{"formula": "ordered PbS0.2Te0.8", "sg": "I4/mmm", "case": "P = 1 GPa", "xc": "CHGNet 0.3.0 (machine-learned potential)", "volume [Å³ per atom]": 33.2}
{"formula": "Sn2CSi5", "sg": "Cmm2", "case": "-2.25% uniaxial strain along [010], other dimensions held", "xc": "r2SCAN", "mean distance to the nearest neighbour [Å]": 2.197, "shortest distance from Sn to its first shell of neighbours [Å]": 2.276, "longest distance from Sn to its first shell of neighbours [Å]": 2.533}
{"formula": "AgIn2", "sg": "I4/mmm", "xc": "RPBE", "remark": "doubtful: it includes the strain energy of another functional's geometry", "energy of formation [eV per atom]": 0.04}
{"formula": "ordered Sn0.125Si0.875C", "sg": "R3m", "case": "under biaxial strain of +3% in the (0001) plane", "xc": "PBE", "calculated smallest direct gap [eV]": 2.433}